Computed values

* ZrO2 (zirconia) [Pca21], K_i, using elemental reference phases for the atomic chemical potentials: DFT-HSE06 (remark: a lower state may be missing; not checked against measurements) formation energy with Fermi level in mid gap 5.44 eV, most stable charge with Fermi level in mid gap 1 e, formation energy with Fermi level at valence band top (charge +1) 2.67 eV, formation energy with Fermi level at valence band top (charge 0) 7.17 eV